Computed values

* pristine monoclinic HfO2(001), O atom (bonded to H and C, and to Hf of the surface; donating an H bond to O) of intact adsorbed HCOOH, at a coverage of 0.95/nm²: HSE06 ΔSCF on r²SCAN+rVV10 geometries (remark: its lab check passed, but had no case like this; the surface is metastable, as it has a lower form; at best metastable, as a reacted form is lower; a bond of the surface opens) O 1s BE (vs. E_vac of the adsorbate-free surface, one-point calibration to experiment) 538.91 eV, oxygen 1s core-electron binding energy shift (ΔCEBE) from the same level in the substrate 2.87 eV